| Compound | Space group | Functional | Remark | Energy of mixing from TaNbP2 and TaNbN2 in the C2 structure [meV/atom] |
|---|---|---|---|---|
| ordered Ta1.5Nb1.5PN2 | P1 | LAK | doubtful: it includes the strain energy of another functional's geometry | 289.4 |